DFT results

When ordered SnTe0.75Se0.25 [Pm-3m] is calculated with DFT-r2SCAN, the density is 6.259 g/cm³, the mean distance to the nearest neighbour is 3.143 Å, the lattice constant a is 6.287 Å, the mean distance from Te to its 6 nearest neighbours is 3.143 Å and the mean distance from Se to its 6 nearest neighbours is 3.143 Å. We ran DFT-r2SCAN on La_Ta in Ba2BiTaO6 [R-3] (1 in 4) and found that its largest spin moment on one atom is 0.204 μB. We ran PET-MAD-S 1.6 (machine-learned potential) on the (11-20) surface of Mo3Ru5 [P-6m2] (6.8 Å film) and found that its surface energy is 3.02 J/m². When TiNb3C2As2 [P3m1] is calculated with DFT-r2SCAN, the lattice constant a is 3.307 Å and the lattice constant c is 11.88 Å. We ran DFT-r2SCAN on Fe_Pt (q = 0) in Mn2FePt2Ni7 [Cmmm] (24-atom cell) and found that its mean outward shift of the defect site's first shell of neighbours is -0.030 Å and its largest shift of a host atom is 0.065 Å. We ran HSE12s on Ag_Ir in A15 Nb3Ir (1 in 8) and found that its density of states within about 0.4 eV of the Fermi level is 0.607 states/eV per atom. When the (001) surface of ZrSi2O6 [C2/c] (7.6 Å film) is calculated with DFT-PBEsol, the electron affinity is 2.89 eV. When TaMoCuAl8 [Cm] is calculated with optB88-vdW (remark: doubtful: the average over energy may be far from the value at the Fermi level itself, and can even change the other way), the density of states within about 0.4 eV of the Fermi level is 0.252 states/eV per atom. We ran DFT-r2SCAN on a neutral Au vacancy in Au4In [C2/m] (30-atom cell) and found that its mean outward shift of the defect site's first shell of neighbours is -0.069 Å and its largest shift of a host atom is 0.139 Å. When Ta3TiC2Sn2 [P3m1] is calculated with PET-OMat-S (machine-learned potential), the volume is 15.6 Å³ per atom. When Va_Ag (q = 0) in NiAgCu5 [I4mm] (35-atom cell, from the pure elements) is calculated with DFT-HSE06 (remark: doubtful: it includes the strain energy of another functional's geometry), the formation energy is 0.23 eV. We ran DFT-HSE06 on a neutral Co vacancy in SrCoSi [P4/nmm] (24-atom cell) and found that its density of states within about 0.4 eV of the Fermi level is 0.445 states/eV per atom.